DFT results

| Crystal | Space group | Theory | Volume [Å³ per atom] |
|---|---|---|---|
| Sr3Pa2PuAs6 | C2/m | r²SCAN+rVV10 | 28 |
| Nb2TaS6 | C2/m | r²SCAN+rVV10 | 20 |
| RbBe2PH2 | Cmcm | r²SCAN | 16 |
| La3AsS2 | Immm | r²SCAN+rVV10 | 27 |
| Al2MgGe2 | P-3m1 | r²SCAN | 20 |
| Co3U3Sb4 | I-43d | r²SCAN | 21 |
| C15H13ClN2O2 | Cc | r²SCAN+rVV10 | 10 |
| KNaHgS2 | Cmme | r²SCAN+rVV10 | 27 |